DFT results

| Compound | Space group | Functional | Result |
|---|---|---|---|
| Pt₂BaSi₂ | C2/m | r2SCAN meta-GGA | lightness (L*) 72; a* -2; b* value 4; C*ab 5 |
| CaCu | Cmcm | r2SCAN meta-GGA | spectral position of the reflectivity minimum 680 nm; minimum reflectance of the dip 63 % |
| Cs₂P | P1̄ | r²SCAN+rVV10 | net magnetization 0.20 μB/atom |
| Cs₃Y₂N₉H₁₈ | R3̄c | r2SCAN meta-GGA | electron effective mass 0.45 m_e |